Calculated properties

| Formula | Symmetry | System | Theory | Remark | Highest-frequency Γ mode without LO–TO splitting [1/cm] |
|---|---|---|---|---|---|
| Ca1 Sn1 Te2 | P4/mmm, #123 | - | LDA | without LO-TO splitting | 180 |
| As1 In3 S3 | Cm, #8 | under uniaxial strain of +1.5% in the [001] direction | r2SCAN | without LO-TO splitting | 343 |
| Au1 Cu1 Zr2 | P4/mmm, #123 | - | PET-OMat-S (machine-learned potential) | doubtful: it relaxed to a cell whose proportions differ from the given one's by over 8%; without LO-TO splitting | 178 |
| Hf3S5Te | P3m1 | - | r2SCAN+rVV10 | without LO-TO splitting | 327 |